First-principles data

interstitial H in amorphous SnO2; HSE06 (remark: a learned potential made the glass; not checked against measurements; the RPA puts such levels lower in energy); s.d. across samples of the charge transition level (CTL) for +1/-1 (each charge at its own lowest-energy site, hydride-only data for charge -1): 0.07 eV